3R-WSe2 in R3m, Mo on W's site, in the growth that favours it most; r2SCAN+rVV10 with HSE06 band edges (remark: further charges may be stable); formation energy with Fermi level at valence band top (charge 0): 0.01 eV